1. pristine m-HfO₂(-111), ordered monolayer of the carboxylic acid C12H22O2 (R-COOH → RCOO* + H*, R = undec-10-enyl, H* on a surface anion), 4.58 molecules per square nanometre, with 2 in the computational cell: rev-vdW-DF2 (remark: this kind of calculation missed its lab check) monolayer thickness (from the uncoated surface's top atom to the molecules', not counting H) 12.3 Å